Q: What does ωB97M-V/SMD//B3LYP-D4 with 12 explicit outer waters give for the aqueous-phase conversion of [Ti(H2O)6]³⁺ to [TiF(H2O)5]²⁺ by coordination of F⁻ and loss of H2O (remark: this method missed its lab check; the method's mean absolute error on like measurements is 1.8 log units)?
A: The base-10 logarithm of the binding constant K at 25 °C is 9.5 and the standard Gibbs free energy of reaction at 25 °C is -54.2 kJ/mol.

Task: estimate the PBE0-D3(BJ) result for the gas-phase reaction SiH(OMe)3 → SiH(OMe)2 + OMe.
Answer: Si-L bond length in the reactant (L = leaving ligand, bound through O) 1.636 Å, Wiberg-Mayer bond order to the leaving group (total) 0.75, k_rel (relaxed force constant) of the bond undergoing dissociation 469 N/m, q_Bader(LG), reactant (LG = leaving group) -0.82 e and electronic dissociation energy to frozen fragments 502 kJ/mol

Q: What does scalar-relativistic r²SCAN give for a single gas-phase pair of neutral H and Ca atoms (lowest electronic state found, head-on collision, by centre-of-mass energy) (remark: not checked against measurements)?
A: The internuclear separation at closest approach for E = 1 eV is 1.288 Å, the internuclear separation at closest approach for E = 3 eV is 1.164 Å, the internuclear separation at closest approach for E = 10 eV is 0.925 Å, the internuclear separation at closest approach for E = 30 eV is 0.671 Å, the internuclear separation at closest approach for E = 100 eV is 0.4431 Å and the internuclear separation at closest approach for E = 300 eV is 0.272 Å.

Q: What does HSE06 on r²SCAN geometries give for an O atom (bonded to 2 Ga and 1 Zn; 2.44 Å from the defect) at interstitial H (charge -1; as a hydroxyl; nearest metals Ga at 2.5 Å, Ga at 2.5 Å, Zn at 2.6 Å, Zn at 2.7 Å and Ga at 3.1 Å) in amorphous Ga-Zn oxide (Ga:Zn = 2:1) (remark: such values missed their lab check; a learned potential made the glass; metals trap two of the electrons, and in HSE06 such forms are almost never as stable as charge +1; includes a lasting rearrangement of the glass)?
A: The ¹⁷O C_Q is 5.23 MHz.

Q: What does r²SCAN+rVV10 with PBEsol's Born charges and ε∞ give for rutile TiO2 with 1 Ti replaced by Sn in a supercell of 8 formula units ((110) film at +2% biaxial strain, space group Cm, the ideal rutile cell's axes a ≤ b, single domain at 0 K and fixed strain) (remark: this method missed its lab check; the cell is polar, so this may be a frozen ferroelectric's response; undoped rutile TiO2 comes out much too soft)?
A: The out-of-plane dielectric constant between fields of ±1 MV/cm is 91.0, the out-of-plane induced polarization at 1 MV/cm is 7.97 μC/cm2 and the out-of-plane energy storage density at 1 MV/cm is 3.92 J/cm³.

Task: estimate the RPBE result for a periodically ordered alloy containing 1 Sn_C per 16 C lattice sites in C (Fd-3m, no. 227) (neutral C15Sn cell of symmetry F-43m, in tension along [111], other stresses relaxed).
Answer: σ_true (tension, ε = 6.2%) 13.0 GPa and σ_true (tension, ε = 7.5%) 9.31 GPa

Q: What does scalar-relativistic Hartree-Fock give for a single gas-phase pair of neutral Cu and Cs atoms (lowest electronic state found, head-on collision, by centre-of-mass energy) (remark: not checked against measurements)?
A: The internuclear separation at closest approach for E = 3 eV is 2.115 Å, the internuclear separation at closest approach for E = 10 eV is 1.709 Å, the internuclear separation at closest approach for E = 30 eV is 1.407 Å, the internuclear separation at closest approach for E = 100 eV is 1.113 Å, the internuclear separation at closest approach for E = 300 eV is 0.880 Å and the internuclear separation at closest approach for E = 1000 eV is 0.643 Å.

Task: estimate the r²SCAN result for an O–Se defect pair (O_{i}–Se_{Si}) in Si (charge +1, Cs symmetry, atom: the defect's O, with 2 Si as neighbours).
Answer: largest eigenvalue of the on-site force-constant matrix (all other atoms held fixed) 58.8 eV/Å², on-site force constant along the intermediate principal axis (all other atoms fixed) 4.05 eV/Å² and on-site IFC (softest axis, other atoms fixed) 1.45 eV/Å²

Task: estimate the RPBE on rescaled PBEsol geometries result for the step along [001] on the (110) surface of Cu (Fm-3m) (unreconstructed, one layer high, from the vicinal (320) surface with terraces 6.3 Å wide) (remark: the same calculation in r2SCAN+rVV10 missed its lab check).
Answer: formation energy per step-edge period 123 meV and step formation energy β per unit length 33.3 meV/Å

Q: What does r²SCAN+rVV10 give for an O vacancy near the a-SiO2/monolayer-MoS2 interface (2.5 Å into the amorphous SiO2 from interface 1, total charge 0, reaction: Si-Si + HF → Si-F + H-Si) (remark: one path at one site in one model; not checked against measurements)?
A: The ETS − EIS is 0.95 eV, the reverse reaction barrier is 3.71 eV and the energy difference between final and initial states, E_f − Ei is -2.75 eV.

Task: estimate the scalar-relativistic MP2 result for an isolated pair of neutral V and Zn atoms (lowest electronic state found, classical scattering by the repulsive part of the potential, by centre-of-mass energy) (remark: not checked against measurements; less sure, as one determinant describes the pair poorly).
Answer: momentum-transfer cross section at 100 eV 3.44 Å², momentum-transfer cross section at 300 eV 2.05 Å², momentum-transfer cross section at 1000 eV 1.06 Å² and momentum-transfer cross section at 3000 eV 0.554 Å²

Q: What does harmonic transition-state theory on optB88-vdW//rev-vdW-DF2 give for CH3CH2CH2(a) → CH3CH2CH(a) + H(a) on the Rh(211) facet (remark: the same calculation in rev-vdW-DF2 missed its lab check on barriers)?
A: The log10 k_fwd (s⁻¹) at 200 °C is 10.3, the log10 k_fwd (s⁻¹) at 300 °C is 10.8, the log10 k_fwd (s⁻¹) at 400 °C is 11.1 and the log10 of the backward rate constant in site⁻¹ s⁻¹ at 300 °C and unit coverages is 8.1.

Q: What does ωB97M-V/C-PCM//B3LYP-D4 give for the In–As bond-breaking step in the wet etching of InAs (modeled by the In(OH)2(H2O)-AsH2 cluster) by CH3COOH(aq) (3 further explicit waters, etchant at 1 mol/L, a path on which the metal first binds the new group) (remark: this method missed its lab check; includes the metal's uptake of water; the metal may hold too few waters)?
A: The Gibbs free energy of the reactant complex relative to the separated reactants at 25 °C is -13.4 kJ/mol, the Gibbs free energy change at 25 °C from the separated reactants to transition state 1 (In-O bond-forming step) is -3.1 kJ/mol, the free-energy difference at 25 °C (first intermediate, with the bond intact and a non-water entering group attached to the metal, minus separated reactants) is -48.5 kJ/mol, the Gibbs free energy ΔG at 25 °C of the second transition state, in which the In–O bond forms and hydrogen is transferred, referenced to infinitely separated reactants is 65.4 kJ/mol, the ΔG of the second intermediate vs. separated reactants (bond intact, new ligand other than H2O on the metal, 25 °C) is 3.0 kJ/mol and the free energy at 25 °C of the third activated complex (cleavage of the In-O bond) with the separated reactants taken as zero is 50.8 kJ/mol.

Task: estimate the HISS result for a Sn dopant on a Hf site (SnHf) in monoclinic HfO2 (P21/c, no. 14) (net spin 1 μB at charge +1 and 0 μB at charge 0) (remark: such values missed their lab check).
Answer: Eem for electron capture at q = +1 (vertical, if radiative) 4.48 eV

Task: estimate the ωB97M-V//ωB97X-D3(BJ) result for the unimolecular decomposition C2F5Br⁻ → F + CF3CFBr⁻ in vacuum (parent molecule: bromopentafluoroethane) (remark: not checked against measurements).
Answer: ΔE_diss(0 K) 3.76 eV

Q: What does HSE06 give for a Cl dopant on an O site (ClO) in monoclinic ZrO2 (charge 0, spin 1/2, on the O site with 3 Zr at a mean 2.09 Å, about C1 symmetry, nucleus: Cl with 3 Zr at 2.44 to 2.60 Å and 3 O at 2.64 to 2.71 Å, part of the defect, 2.44 Å from the atom with the most spin) (remark: the isotropic part lacks core polarization; in a test radical the isotropic part was over 25% off the all-electron value)?
A: The isotropic part of the ³⁵Cl hyperfine interaction is -3.06 MHz and the axial part b of the chlorine-35 hyperfine interaction (where A∥ = a + 2b) is -0.36 MHz.